DFT results

At the HSE06 level, orthorhombic Sc4N2Te3 in Pnma, no. 62 (+3% uniaxial deformation along [100]) shows a largest Sc–ligand distance in the first coordination shell of 2.106 Å and an average lateral strain of -0.773 %.

At the r²SCAN level, monoclinic W4CrSc in Cm, no. 8 (at a pressure of 1.5 GPa) shows a largest Sc–ligand distance in the first coordination shell of 3.235 Å and a volume change of -0.634 %.

According to r²SCAN, Sc4SnSe3 in Cmmm (-2.25% biaxial strain in the (010) plane) has a largest Sc–ligand distance in the first coordination shell of 2.830 Å and a perpendicular strain ε_⊥ along the (010) normal of 0.673 %.

At the r²SCAN level, monoclinic NiSc5 in C2/m, no. 12 (at a pressure of 8 GPa) shows a largest Sc–ligand distance in the first coordination shell of 3.642 Å and a volume change of -10.25 %.

According to r²SCAN, orthorhombic Sc4P3S in Cmmm, no. 65 ((100) biaxial strain, ε = +1.6%) has a largest Sc–ligand distance in the first coordination shell of 2.717 Å and a perpendicular strain ε_⊥ along the (100) normal of -0.893 %.

According to r²SCAN, orthorhombic Sc4La4Ge4CN in Cmmm, no. 65 (+1.6% uniaxial deformation along [100]) has a largest Sc–ligand distance in the first coordination shell of 2.253 Å and an average lateral strain of -0.260 %.

At the r²SCAN level, LaYScGaC in Pmmm (-1.6% biaxial strain in the (001) plane) shows a largest Sc–ligand distance in the first coordination shell of 2.234 Å and a perpendicular strain ε_⊥ along the (001) normal of 0.953 %.